DFT results

When orthorhombic ordered Ga2Se2Te0.5S0.5 (Pmm2, no. 25) is calculated with DFT-HSE06, the volume is 28.6 Å³ per atom.
When tetragonal ordered BaMnAl0.5In2.5 (I4/mmm, no. 139) is calculated with PET-OMat-S (machine-learned potential) (remark: not the ground state), the volume is 26.3 Å³ per atom.
When hexagonal Zn3Pd2Sc3 (P-62m, no. 189) is calculated with DFT-PBEsol, the volume is 17.6 Å³ per atom.
When cubic AuSr6Ba2 (Fm-3m, no. 225) is calculated with DFT-r2SCAN, the volume is 53.8 Å³ per atom.